Computed values

compound  symmetry  system  theory  remark  result
TbAl$_{2}$Si$_{2}$  P$\bar{3}$m1, no. 164  (11$\bar{2}$0) surface, thickness t = 4.2 Å  GGA-PBEsol  -  DOS near E$_{F}$ (about ±0.2 eV) 1.782 states/eV per atom; spin polarisation in the vicinity of the Fermi level -78.14 %; highest spin magnetic moment among all atomic sites 5.784 μB
W$_{2}$TiMoTe$_{8}$  Pmm2, no. 25  -  r2SCAN-L  -  DOS near E$_{F}$ (about ±0.4 eV) 0.448 states/eV per atom
Mg$_{2}$CdZnTe$_{4}$  R3m, no. 160  (11$\bar{2}$0) surface, thickness t = 4.5 Å  optB88-vdW  -  computed bandgap energy 2.70 eV
In$_{3}$AlAs$_{4}$  P3m1, no. 156  (11$\bar{2}$0) surface, thickness t = 4.2 Å  r2SCAN+rVV10  -  valence band maximum below the vacuum level 5.69 eV
Y2ScRh3  Cmmm  (100) surface, 9.4 Å film  r²SCAN  doubtful  DOS near E$_{F}$ (about ±0.2 eV) 0.591 states/eV per atom
double perovskite IrLa2O6Zn  -  (010) face, 11.5 Å thick film  r2SCAN+D3(BJ)  -  magnetization M 0.10 μ_B/atom
CdZnGe$_{2}$As$_{4}$  I$\bar{4}$, no. 82  -  r²SCAN  -  elastic modulus C$_{44}$ 48.58 GPa; VRH Poisson's ratio 0.263; longitudinal sound speed in the polycrystalline material 4.591 km/s; polycrystalline transverse sound velocity 2.603 km/s; Debye temperature from elastic wave velocities 299.2 K
CrFe$_{5}$Ni$_{6}$  C2/m, no. 12  (100) surface, thickness t = 6.1 Å  GGA-PBEsol  doubtful  electron work function 5.12 eV
LaYGa2Al2  P-3m1  -  r²SCAN  -  heat of formation -0.68 eV per atom
MoNi$_{2}$Zn  -  (110) slab, roughly 7 Å in thickness, outermost Mo sites occupied by Ti  r²SCAN  -  electron work function 4.32 eV
CaCuSb  P6$_{3}$/mmc, no. 194  (11$\bar{2}$0) surface, thickness t = 4.4 Å  HSE  -  computed bandgap energy 1.64 eV
Ta$_{5}$Ru  C2/m, no. 12  (110) surface, thickness t = 9.2 Å  optB86b-vdW  -  DOS near E$_{F}$ (about ±0.2 eV) 0.849 states/eV per atom
Ag4Zn3  I4/mmm  neutral Ag vacancy (site 1 of 2), 35-atom cell  vdW-DF2  doubtful  DOS near E$_{F}$ (about ±0.4 eV) 0.296 states/eV per atom
BaCa$_{2}$Mg$_{2}$In$_{2}$  R$\bar{3}$m, no. 166  -  MACE-MPA-0 (machine-learned potential)  -  minimum optical phonon frequency ω$_{min}$ at the Γ point (imaginary modes negative) 58.65 cm-1
Z-phase TaCrN  -  (101) surface, thickness t = 11.1 Å  GGA-PBEsol  -  DOS near E$_{F}$ (about ±0.2 eV) 0.530 states/eV per atom
LaNi$_{4}$Au  P$\bar{6}$m2, no. 187  neutral lanthanum vacancy, supercell size: 36 atoms  GGA-PBEsol  -  mean outward displacement of first-shell atoms from the defect site -0.011 Å; largest atomic shift in the host crystal 0.393 Å
La$_{2}$S$_{3}$  C2/m, no. 12  neutral native sulfur interstitial, La-rich case, periodic cell with 30 atoms  LDA  doubtful: it includes the strain energy of another functional's geometry  defect formation energy 3.40 eV
ordered NbS<sub>0.5</sub>Se<sub>0.5</sub>Te  P3m1, No. 156  -  r2SCAN-L  doubtful: the cell's symmetry or starting geometry may have kept it from a lower structure  DOS near E$_{F}$ (about ±0.4 eV) 0.707 states/eV per atom
Pd$_{2}$Au$_{5}$Hg$_{2}$  C2/m, no. 12  -  SOGGA  -  atomic volume 16.8 Å^3/atom
Ca$_{2}$Cu$_{4}$PtGe$_{3}$  P$\bar{4}$m2, no. 115  -  HSE12s  -  DOS near E$_{F}$ (about ±0.4 eV) 0.307 states/eV per atom
ScPd$_{5}$Te  P4/mmm, no. 123  substitutional selenium on the tellurium site, 1/4 substitution  HSE  -  ΔE$_{sub}$ 0.38 eV
Pt$_{5}$Se$_{8}$Te$_{2}$  P$\bar{3}$m1, no. 164  neutral selenium antisite on the platinum site (site 1 of 3), supercell size: 45 atoms  r2SCAN+D3(BJ)  -  DOS near E$_{F}$ (about ±0.4 eV) 0.266 states/eV per atom
Nb$_{8}$BC$_{3}$  C2/m, no. 12  -  r²SCAN  -  DOS near E$_{F}$ (about ±0.4 eV) 0.511 states/eV per atom; enthalpy of mixing ΔH$_{mix}$ from the Pnnm end members Nb$_{2}$C and Nb$_{2}$B -6.087 meV atom⁻¹
MgCu$_{2}$In  P6$_{3}$/mmc, no. 194  -  r²SCAN  -  DOS near E$_{F}$ (about ±0.4 eV) 0.280 states/eV per atom